According to r2SCAN meta-GGA, copper niobate (C2) has a theoretical min. direct gap of 0.71 eV.
At the r2SCAN meta-GGA level, BiCu₅Y₁₂ (Immm) shows a mean Y Bader volume of 22.7 Å3, a mean Cu Bader volume of 30.2 Å3 and a mean Bi Bader volume of 49.1 Å3.
At the r²SCAN+rVV10 level, C₁₆H₁₉NO (P1̄) shows a conduction-band effective mass 3° off the bc-plane normal of 5.9 m₀, a m_e* (24° from [011̄]) of 10 m₀ and a m_e* (3° from [011]) of 16 m₀.
According to r2SCAN meta-GGA, F₄HORbTe (C2/c) has a conduction-band effective mass of 1.30 m₀.
At the r2SCAN meta-GGA level, Cu5P (Cmmm) (remark: metallic, and in good metals electrons carry most of the heat) shows a ratio of bulk to shear moduli (K/G) of 3.05, a longitudinal sound velocity of 5.18 km s⁻¹, a shear-wave speed c_s of 2.48 km s⁻¹, a Debye-averaged speed of sound of 2.79 km s⁻¹, a Debye temperature (Θ_D) of 366 K and a minimum lattice thermal conductivity of 1.1 W/(m K).
At the HSE06 hybrid DFT level, BaV2O2F8 (P-1) shows a theoretical min. direct gap of 5.23 eV and a theoretical E_g (with SOC) of 5.21 eV.
According to r2SCAN meta-GGA, RbK2AgO2 (Pnnm) has an E_g (r2SCAN, no SOC) of 2.09 eV.
At the r2SCAN meta-GGA level, AgGeRhSr (P4/nmm) shows a 450 nm reflectance of 42 %, a 550 nm reflectance of 48 %, a 633 nm reflectance of 56 % and a 650 nm reflectance of 57 %.